Calculations on SnCa3S4 [Pm-3m] with r2SCAN+rVV10 yield a magnetic moment of 0.00 μB/atom. Calculations on Th5IrTe4 [C2/m] with r2SCAN+rVV10 yield an atomic volume of 30.8 A^3/atom. Calculations on rock-salt BaO [Fm-3m] (gap: G0W0) with the Bethe-Salpeter equation (on r2SCAN's bands) yield a BSE binding energy of the lowest singlet exciton of 0.347 eV, an energy offset ΔE of the lowest optically bright exciton from the lowest singlet state of 227 meV, an energy of the first non-dark singlet exciton relative to the lowest singlet of 227 meV and a singlet–triplet exchange splitting of the lowest exciton of 18.2 meV. Experiment gives it an exciton binding energy of 56 meV, or 0.056 eV. With r²SCAN, we obtain for ThAsBr [Pnma] an atomic volume of 30.0 A^3/atom. Calculations on ScPbNaS3 [Imm2] with r²SCAN yield a theoretical density of 4.55 g/cm^3. Calculations on I [Cmcm] with r2SCAN+rVV10 yield a width of the hyperbolic energy window of 3.50 eV, a CIELAB chroma of 2, a CIELAB L* of 66, a colour coordinate a* of 1, a colour coordinate b* of -2 and a minimum plasma energy over polarizations of 0.76 eV. With r²SCAN, we obtain for Pd2NiTe2 [Ibam] a ΔE_f of -0.30 eV atom⁻¹. Calculations on KLaGeSe4 [P21] with at 0 K, r2SCAN+rVV10 yield a largest component of the clamped Pockels tensor of 3.77 pm/V, a constant-strain EO figure of merit n³r in the most favorable direction of 52.6 pm/V and a largest clamped electro-optic figure of merit n³r/ε with ε along the field of 4.04 pm/V.